According to rigid-ion Morse (force field), zinc aluminate spinel (-1.6% biaxial strain in the (001) plane) has a strain energy per atom of 3.595 meV per atom and an average in-plane stress (tensile positive) of -3.952 GPa. At the PET-MAD-S 1.6 (machine-learned potential) level, PtNiGe2 (space group Pmc2_1) (+2.4% biaxial strain in the (001) plane) shows a strain energy per atom of 5.655 meV per atom and an average in-plane stress (tensile positive) of 2.304 GPa. According to PBE+D3(BJ), 2H-SnS2 (space group P-3m1) (-1% biaxial strain in the (0001) plane) has a strain energy per atom of 2.224 meV per atom and an average in-plane stress (tensile positive) of -1.517 GPa. According to EAM (force field), TiTa2W3 (space group P2/m) (+2.4% biaxial strain in the (100) plane) has a strain energy per atom of 24.04 meV per atom and an average in-plane stress (tensile positive) of 9.318 GPa. According to SevenNet-l3i5+D3(BJ) (machine-learned potential), In2GeSiO7 (space group Cm) (-0.75% uniaxial strain along [100]) has a strain energy per atom of 0.235 meV per atom and a uniaxial stress σ (positive in tension) of -0.773 GPa. At the GGA-PBEsol level, Li16TaNbP8O (space group R3) (+1.5% biaxial strain in the (0001) plane) shows a strain energy per atom of 1.593 meV per atom and an average in-plane stress (tensile positive) of 1.238 GPa. According to GFN1-xTB (tight binding), Al4AsP3 (space group P-43m) (+0.75% biaxial strain in the (111) plane) has a strain energy per atom of 1.085 meV per atom and an average in-plane stress (tensile positive) of 1.053 GPa. According to r²SCAN, double perovskite Cs2AgInF6 (+1.5% uniaxial strain along [001]) has a strain energy per atom of 0.415 meV per atom and a uniaxial stress σ (positive in tension) of 0.637 GPa. According to MACE-MPA-0 (machine-learned potential), lead zirconate titanate 50/50 (Pb2ZrTiO6) (space group Amm2) (-0.75% biaxial strain in the (001) plane) has a strain energy per atom of 0.533 meV per atom and an average in-plane stress (tensile positive) of -0.782 GPa. According to GGA-PBEsol, Ge3Sn2SiN8 (space group Pm) (+1% uniaxial strain along [100]) has a strain energy per atom of 0.562 meV per atom and a uniaxial stress σ (positive in tension) of 1.470 GPa. At the optB86b-vdW level, rutile titania (-1.5% biaxial strain in the (100) plane) shows a strain energy per atom of 4.483 meV per atom and an average in-plane stress (tensile positive) of -4.436 GPa. At the PET-MAD-S 1.6 (machine-learned potential) level, a freestanding sheet of PtPdS4 (+1.5% biaxial strain in its plane) shows a strain energy per atom of 4.155 meV per atom and an average in-plane stress (tensile positive) of 1.199 N/m. At the optB88-vdW level, InGaAl2Se6 (space group R3) (+2.4% biaxial strain in the (0001) plane, other dimensions held) shows a strain energy per atom of 12.69 meV per atom and an average in-plane stress (tensile positive) of 3.407 GPa. At the PET-MAD-S 1.6 (machine-learned potential) level, Ga2AlBP4 (space group Pm) (-1.5% biaxial strain in the (001) plane) shows a strain energy per atom of 5.522 meV per atom and an average in-plane stress (tensile positive) of -3.339 GPa. At the GGA-PBE level, ordered Sn0.125Si0.875C (space group P3m1) (-1.5% uniaxial strain along [11-20]) shows a strain energy per atom of 3.330 meV per atom and a uniaxial stress σ (positive in tension) of -6.351 GPa. At the GGA-PBEsol level, Zn3CdS2SeTe (space group Cm) (+1.5% biaxial strain in the (001) plane) shows a strain energy per atom of 3.102 meV per atom and an average in-plane stress (tensile positive) of 1.519 GPa. At the MACE-MPA-0 (machine-learned potential) level, SrPbTi2O6 (space group Fm-3m) (+1% biaxial strain in the (001) plane) shows a strain energy per atom of 2.390 meV per atom and an average in-plane stress (tensile positive) of 3.024 GPa. At the PET-MAD-S 1.6+D3(BJ) (machine-learned potential) level, Sn4S7Se (space group P3m1) (+2.4% biaxial strain in the (0001) plane, other dimensions held) shows a strain energy per atom of 13.64 meV per atom and an average in-plane stress (tensile positive) of 3.728 GPa. At the GGA-PBEsol level, YAgTe2 (space group P-42_1m) (+2% uniaxial strain along [110], other dimensions held) shows a strain energy per atom of 2.912 meV per atom and a uniaxial stress σ (positive in tension) of 1.650 GPa. At the GFN1-xTB (tight binding) level, InGa5PAs5 (space group Cm) (+3% biaxial strain in the (010) plane) shows a strain energy per atom of 15.85 meV per atom and an average in-plane stress (tensile positive) of 3.444 GPa. At the PET-OMAD-S (machine-learned potential) level, YSc5N6 (space group P-3m1) (+1.2% biaxial strain in the (0001) plane) shows a strain energy per atom of 4.732 meV per atom and an average in-plane stress (tensile positive) of 5.301 GPa. At the PET-OMat-S (machine-learned potential) level, CoCu3 (space group Cmmm) (+3% biaxial strain in the (001) plane) shows a strain energy per atom of 17.54 meV per atom and an average in-plane stress (tensile positive) of 7.776 GPa. At the PET-MAD-S 1.6 (machine-learned potential) level, Hf2Mo2C3 (space group R3m) (+1% biaxial strain in the (11-20) plane) shows a strain energy per atom of 3.289 meV per atom and an average in-plane stress (tensile positive) of 4.153 GPa. According to PET-OMat-S (machine-learned potential), hcp cobalt metal (space group P6_3/mmc) (+0.8% biaxial strain in the (0001) plane) has a strain energy per atom of 1.551 meV per atom and an average in-plane stress (tensile positive) of 2.845 GPa. At the PET-OMat-S (machine-learned potential) level, FePtPdNi (space group Pmmm) (+1.5% biaxial strain in the (010) plane, other dimensions held) shows a strain energy per atom of 6.979 meV per atom and an average in-plane stress (tensile positive) of 5.404 GPa. At the PET-MAD-S 1.6 (machine-learned potential) level, Ba3HfSn2O9 (space group P4/mmm) (-1% uniaxial strain along [110]) shows a strain energy per atom of 1.083 meV per atom and a uniaxial stress σ (positive in tension) of -2.494 GPa. According to GGA-PBEsol, C54 titanium disilicide (-0.8% biaxial strain in the (010) plane) (remark: doubtful: it includes the strain energy of another functional's geometry) has a strain energy per atom of -2.575 meV per atom. According to GFN1-xTB (tight binding), NbWMo2S8 (space group Cm) (-2.4% uniaxial strain along [010]) has a strain energy per atom of 4.772 meV per atom and a uniaxial stress σ (positive in tension) of -3.906 GPa. At the PET-OMAD-S (machine-learned potential) level, Sn2Si3Ge5 (space group Imm2) (+2% biaxial strain in the (001) plane, other dimensions held) shows a strain energy per atom of 8.161 meV per atom and an average in-plane stress (tensile positive) of 2.618 GPa. At the MACE-MPA-0 (machine-learned potential) level, CdIn2O4 (space group Imma) (+1.5% biaxial strain in the (001) plane, other dimensions held) shows a strain energy per atom of 5.393 meV per atom and an average in-plane stress (tensile positive) of 3.849 GPa. According to MACE-MPA-0 (machine-learned potential), a sheet of ZrSnSSe3 (+3.6% uniaxial strain along a shortest lattice vector, other dimensions held) has a strain energy per atom of 9.235 meV per atom and a σ2D (uniaxial, tensile positive) of 1.841 N/m. At the PET-OMAD-S+D3(BJ) (machine-learned potential) level, In3GaAl2Sb6 (space group Cm) (+1.6% biaxial strain in the (100) plane, other dimensions held) shows a strain energy per atom of 5.311 meV per atom and an average in-plane stress (tensile positive) of 1.681 GPa.